Calculated properties

Formula	Symmetry	System	Method	Remark	Result	lab value
K4CdP2	R-3m	+1% uniaxial strain along [0001]	HSE06@PBE	-	calculated band-gap energy 1.63 eV	-
Cu₄Ag	C2/m, monoclinic	(100)-plane biaxial strain: +2%, cell clamped out of plane	r2SCAN meta-GGA	-	mean nearest-neighbor separation 2.553 Å; distance from silver to the closest atom in its first coordination shell 2.668 Å; d_max from Ag to its first coordination shell 2.735 Å	-
ZrSi₅N₈	Pm, monoclinic	fixed GeSi₅N₈ cell	vdW-DF-C09	-	harmonic average of the effective mass of holes over crystal directions 1.124 mₑ	-
TiS₂	P6₃/mmc, hexagonal	-	PBE+D3(BJ)	-	ρ_calc 3.385 g/cc; mean nearest-neighbor separation 2.426 Å; cell parameter a 3.305 Å; cell parameter along the c axis 11.61 Å; shortest distance between titanium and a neighbouring atom 2.426 Å	TiS2 (P-3m1): density = 3.21 g/cm³ (polycrystal)
Ga2AlBSb4	Cm	-	LAK	-	harmonic average of the effective mass of holes over crystal directions 0.121 mₑ	-
InAg₃	P-3m1, trigonal	-2.4% equibiaxial strain in (0001)	DFT-LDA	-	E(ε) − E(0) 14.10 meV/atom; average in-plane normal stress (+ tensile, − compressive) -5.580 GPa	-
Sr2MoCrO6	P4/mmm	+2% biaxial strain in the (001) plane	PET-OMat-S (machine-learned potential)	not the ground state	mean atomic volume 13.0 Å^3/atom	-
CoCuAl5	Cm	-0.5% biaxial strain in the (010) plane	DFT (PBEsol)	-	cell parameter a 8.729 Å; b-axis length 2.812 Å; cell parameter along the c axis 7.992 Å; ρ_calc 4.363 g/cc; mean nearest-neighbor separation 2.530 Å; distance from aluminum to the closest atom in its first coordination shell 2.476 Å	-
ordered Ta₀.₅Nb₀.₅As₀.₅P₀.₅	Imm2, orthorhombic	-3.6% equibiaxial strain in (010)	DFT (PBE)	-	density of states within about 0.2 eV of the Fermi energy 0.137 states/eV per atom; E(ε) − E(0) 38.19 meV/atom; average in-plane normal stress (+ tensile, − compressive) -10.49 GPa	-
rock-salt BiGd	-	-1.6% equibiaxial strain in (111)	DFT (PBEsol)	-	mean atomic volume 30.7 Å^3/atom	-
AlAgPt₂Li₄	R-3m, rhombohedral	-	MACE-MPA-0 (machine-learned potential)	-	single-crystal elastic constant C11 124.4 GPa; single-crystal elastic constant C12 64.07 GPa; single-crystal elastic constant C13 32.04 GPa; single-crystal elastic constant C33 130.1 GPa; single-crystal elastic constant C44 14.62 GPa	-
Fe2Ni	I4/mmm	at 1.5 GPa	DFT (PBEsol)	-	density of states within about 0.2 eV of the Fermi energy 0.796 states/eV per atom; average vF 3.561 10⁵ m/s; spin polarization near the Fermi level -8.51 %; largest on-site spin moment 2.356 Bohr magnetons	-